Calculated properties

TASK predicts that O-vacancy defect near the interface between Al$_2$O$_3$ and GaN(0001) (3.6 Å into amorphous Al$_2$O$_3$ from interface 1 (Ga face, (0001), of GaN), site bonded to 3 Al) (remark: one site in one model; a lower structure may be missing; the same calculation in HSE06 missed its lab check) has an ε(+2/0) − E$_{VBM}$, GaN of 2.36 eV.
HSE06 hybrid DFT gives N-vacancy defect near the interface between SiO$_2$ and GaN(1-100) (depth in GaN = 0.6 Å relative to interface 2, first-shell neighbours 3×Ga, 1×Si) (remark: one site in one model; the defect moves or rebonds away from this site; this method missed its lab check) an ε(+1/-1) − E$_{VBM}$, GaN of 3.10 eV, a trap depth below the GaN conduction band edge, +1/-1 transition of 0.11 eV, a thermodynamic transition level ε(+1/-1) relative to the valence band maximum of amorphous SiO$_2$ of 4.37 eV and a (+1/-1) charge transition level below the CBM of amorphous SiO$_2$ of 3.10 eV.